Computed values

Q: What does r2SCAN+U give for NiGeTeO<sub>6</sub> [P312, no. 149]?
A: The strain at the best match to sapphire(0001) that keeps its symmetry is 0.60 %, the smallest cell that fits sapphire(0001) within 2% is 21 Å², the strain at the best simple match to Co(0001) that keeps its symmetry is 0.6 % and the strain at the best simple match to sapphire(0001) is 0.60 %.